Calculated properties

Q: What does r2SCAN meta-GGA give for La₉Pd₂Pt₄ [P1]?
A: The mean Pd–neighbor distance (9 nearest neighbors) is 3.156 angstrom.

Task: estimate the PBE0@PBE result for a neutral Te monovacancy (site 5 of 6) in Cd₅HgTe₆ [P3m1] (supercell of 36 atoms).
Answer: calculated widest band gap in the vicinity of the Fermi level 1.569 eV and calculated energy gap between occupied and unoccupied states 1.569 eV

Q: What does DFT (PBE) give for ordered W₀.₂₅Mo₀.₇₅S₂ [Cm]?
A: The harmonic average of the effective mass of holes over crystal directions is 0.655 m0.

Task: estimate the SevenNet-0+D3(BJ) (machine-learned potential) result for a 2D form of NaSbSeTe [Pmn2₁] (number of layers: 1).
Answer: formation energy per atom -0.48 eV atom⁻¹

Task: estimate the DFT (PBE) result for the (001) surface of rock-salt TiN [Fm-3m] (4.2 Å film).
Answer: density of electronic states g(E) within roughly 0.2 eV on either side of the Fermi level 0.534 states/eV per atom

Q: What does DFT (PBE) give for the (100) surface of Pt2GeSi [Pmn21] (5.5 Å film)?
A: The density of electronic states g(E) within roughly 0.2 eV on either side of the Fermi level is 0.473 states/eV per atom.

Q: What does PET-OMat-S (machine-learned potential) give for the (112̄0) surface plane of MoGeC₂ [P3m1] (8.0-Å-thick slab)?
A: The specific surface energy is 1.71 J m-2.

Q: What does rev-vdW-DF2 give for the (100) surface plane of beta-BaCu₂S₂ (5.8-Å-thick slab) (remark: doubtful: it includes the strain energy of another functional's geometry)?
A: The specific surface energy is 0.92 J m-2.

Q: What does WC give for the (112̄0) surface plane of Li₃AgPCl [R3m] (14.2-Å-thick slab)?
A: The E_vac − E_CBM is 2.82 eV.

Task: estimate the DFT (PBE) result for the (110) surface plane of BeZnO₂ [I4̄2d] (6.1-Å-thick slab).
Answer: ionization energy 6.24 eV

Task: estimate the AM05 result for BaPbHf₂O₆ [Amm2].
Answer: volume per atom 14.3 Å3/atom

Q: What does DFT (PBEsol) give for Pb on the Ga site in InGaS₃ [R3c] (1 of 8 replaced) (remark: doubtful)?
A: The ΔE_sub is 1.27 eV.

Q: What does HSE06 hybrid DFT give for Sn substituting for Sb in a sheet of MnSb2F12 (25% Sn) (remark: doubtful)?
A: The ionization energy is 10.40 eV.

Task: estimate the DFT (PBE) result for TaTiRu₂ [P4/mmm].
Answer: density of electronic states g(E) within roughly 0.2 eV on either side of the Fermi level 0.770 states/eV per atom and mean Fermi velocity ⟨v_F⟩ 3.164 10⁵ m/s

Q: What does HSE06@PBE give for the (010) surface plane of Cd₃SSeTe [Imm2] (8.8-Å-thick slab)?
A: The ionization energy is 5.91 eV.

Q: What does DFT (PBE) give for the (112̄0) surface plane of CdSnTe₂ [R3̄m] (6.7-Å-thick slab)?
A: The density of electronic states g(E) within roughly 0.2 eV on either side of the Fermi level is 0.337 states/eV per atom.

Q: What does PET-MAD-S 1.6 (machine-learned potential) give for the (100) surface plane of yttrium orthovanadate [I4₁/amd] (7.1-Å-thick slab)?
A: The specific surface energy is 0.62 J m-2.

Q: What does r2SCAN meta-GGA give for a neutral B interstitial in NiTi [P21/m] (under -1.5% of biaxial strain in the (010) plane, 24-atom cell)?
A: The density of electronic states g(E) within roughly 0.4 eV on either side of the Fermi level is 0.789 states/eV per atom.

Task: estimate the MACE-MPA-0 (machine-learned potential) result for P on the O site (4-fold site) in ordered Hg₀.₅Zn₀.₅O [P3m1] (1 of 18 replaced).
Answer: ΔE_sub 2.28 eV

Q: What does SevenNet-0 (machine-learned potential) give for the (112̄0) surface plane of L11 PtAg (8.3-Å-thick slab)?
A: The specific surface energy is 1.45 J m-2.

Task: estimate the DFT (PBE) result for a neutral Na monovacancy (site 3 of 3) in sodium iridate [C2/m] (supercell of 36 atoms).
Answer: density of electronic states g(E) within roughly 0.4 eV on either side of the Fermi level 0.448 states/eV per atom, spin polarisation near the Fermi level -37.79 %, total spin moment m_s of the cell 6.868 μB and largest atomic spin magnetic moment 0.733 μB

Q: What does LAK give for Al on a lattice site in germanium [Ia3̄] (1 of 32 replaced)?
A: The density of electronic states g(E) within roughly 0.4 eV on either side of the Fermi level is 0.124 states/eV per atom.

Task: estimate the SCAN result for the (001) surface plane of rutile tin dioxide [P4₂/mnm] (8.0-Å-thick slab).
Answer: calculated direct gap E_g,dir 0.999 eV
In experiments on bulk SnO2 (tetragonal, P42/mnm), the band gap is 3.6 eV.

Task: estimate the r2SCAN meta-GGA result for a neutral Ga-on-S antisite defect (site 2 of 4) in AlIn₃Ga₂Te₄S₄ [Pm] (supercell of 28 atoms).
Answer: density of electronic states g(E) within roughly 0.4 eV on either side of the Fermi level 0.217 states/eV per atom

Q: What does r2SCAN meta-GGA give for the (311) surface plane of antifluorite magnesium germanide [Fm3̄m] (9.6-Å-thick slab)?
A: The specific surface energy is 1.31 J m-2.

Task: estimate the PBEsol+D3(BJ) result for the (010) surface of InAl2As3 [Imm2] (6.2 Å film) (remark: doubtful: it includes the strain energy of another functional's geometry).
Answer: specific surface energy 1.06 J m-2

Task: estimate the DFT (PBE) result for the (110) surface plane of Hf₃CN₂ [I4/mmm] (6.9-Å-thick slab).
Answer: vacuum work function 2.61 eV

Task: estimate the DFT (PBE) result for Al on the Si site (site 2 of 4) in Ir₂PtNiSi₄ [Pm] (1 of 16 replaced).
Answer: density of electronic states g(E) within roughly 0.4 eV on either side of the Fermi level 0.258 states/eV per atom

Task: estimate the r2SCAN meta-GGA result for the (100) surface plane of TiNiAl₂ [I4/mmm] (6.5-Å-thick slab).
Answer: density of electronic states g(E) within roughly 0.2 eV on either side of the Fermi level 0.697 states/eV per atom, spin polarisation near the Fermi level 24.76 % and largest atomic spin magnetic moment 1.035 μB

Q: What does DFT (PBE) give for SrCaPt6O8 [Pm-3]?
A: The ρ_calc is 11.61 g/cc, the average nearest-neighbor distance ⟨d_NN⟩ is 2.140 angstrom, the lattice parameter a is 5.886 angstrom, the mean Ca–neighbor distance (8 nearest neighbors) is 2.486 angstrom and the mean Sr–neighbor distance (8 nearest neighbors) is 2.612 angstrom.

Q: What does WC give for a 2D form of W₂MoTe₃SSe₂ (remark: doubtful: it includes the strain energy of another functional's geometry)?
A: The mixing energy relative to isostructural W₂MoS₄Se₂ and W₂MoTe₄Se₂ sheets is 15.93 meV/atom.

Task: estimate the MACE-MPA-0 (machine-learned potential) result for Ge₂SnSiO₈ [P1].
Answer: Debye temperature Θ_D from the average sound velocity 305.5 K